DFT results

Compound	Symmetry	System	Method	Remark	Result
clean (100) surface of TiN	-	reaction MoO2Cl2 → MoO2Cl* + Cl* at a full inhibitor layer of acetylacetone (enol) (bound by Hacac → C5H7O2* + ½ H2; 3.4 per nm²), less one molecule per cell,, 1.78 nm² supercell	r2SCAN+rVV10	not checked against measurements; its electronic state is in doubt; the top may be a constrained point on the way into the layer	transition-state energy relative to the separated reactants -1.09 eV; change in transition-state energy on inhibition, inhibited minus uninhibited, most favourable site on each surface 2.86 eV
hydroxylated m-ZrO2(-111) with 4.5 × 10¹⁴ bridging OH/cm²	-	reaction [C2H3O2]* + MoCl5 → Cl* + [C2H3O2]MoCl4* at a full inhibitor layer of acetic acid (bound by AcOH + OH* → C2H3O2* + H2O; 4.5 per nm²), less one molecule per cell,, supercell area 1.33 nm², p_gas = 10 Pa	transition-state theory on optB88-vdW//r2SCAN+rVV10	not checked against measurements; from a constrained structure, not a true saddle; in the adsorbed product the ligand only bridges to the surface; the product can fall back, so it assumes a further step that takes 1 s; the true top may be higher; with estimated vibrations	log₁₀ of the net reaction rate per surface site (s⁻¹) at 250 °C, side reactions ignored -3.1; log₁₀ of the net reaction rate per surface site (s⁻¹) at 400 °C, side reactions ignored -5.5; log₁₀ of the net reaction rate per surface site (s⁻¹) at 550 °C, side reactions ignored -7.0
wurtzite AlN alloyed with B at 8.33% of the cation sites	-	(0001) film, -3% biaxial strain, one Al44B4N48 SQS	r2SCAN meta-GGA	the same calculation in r2SCAN+rVV10 missed its lab check	electromechanical coupling factor kt² 1.0 %
gas-phase ion-pair formation e⁻ + Nb(O)Me3 → Nb(O)Me2⁺ + CH3⁻ + e⁻	-	-	PBE0-D3(BJ)//ωB97X-D3(BJ)	not checked against measurements	minimum energy thermochemically required for the reaction at 0 K 10.44 eV
gas-phase reaction Ir(C5Me5)(chd) + NH3 → Ir(NH2)(chd) + C5Me5H	-	chd: 1,3-cyclohexadiene	r2SCAN-D4//PBE0-D3(BJ)	not checked against measurements	reaction enthalpy at 298 K 184.2 kJ mol⁻¹
additional lithium atom in an a-C:H matrix with 36 atomic percent hydrogen	-	in charge state +1, mean value across supercells	HSE06 on r2SCAN geometries	not checked against measurements; the glass is a bond-switching model	migration energy barrier to a distance of 10 Å, referenced to the lowest site 1.12 eV
diffusion of the Al vacancy along the (01-12) twin boundary in corundum Al2O3	-	net charge -3 e	DD-PBE0	not checked against measurements; no finite-size charge correction	activation energy for migration along [2-1-10] 0.87 eV; activation energy for migration along [01-1-1] 1.03 eV; minimum migration barrier over directions, relative to the bulk value -1.37 eV
TiSi2 (titanium disilicide)	Cmcm, #63	substitutional W on the Ti site	LAK + defect scattering theory	not checked against measurements	isotropic average of the dilute-limit defect resistivity per at.% 24.9 μΩ cm per at.%